{"compound": "tetragonal LiCeON", "space_group": "P4/nmm", "method": "HSE", "computed band gap [eV]": 2.21}
{"compound": "orthorhombic Ca2Pd8B2H", "space_group": "Cmmm", "method": "r²SCAN+rVV10, from the Fermi surface", "mean plasma frequency [eV]": 4.11}
{"compound": "tetragonal CaLa3Sb2", "space_group": "I4mm", "method": "r²SCAN", "volume [Å³ per atom]": 32.6}
{"compound": "trigonal Na3BaSrN", "space_group": "P3m1", "method": "r²SCAN", "density [g/cm³]": 2.39, "energy above competing phases [meV/atom]": 7, "cohesive energy [eV/atom]": 2.29, "states at Fermi level [per eV per atom]": 0.43}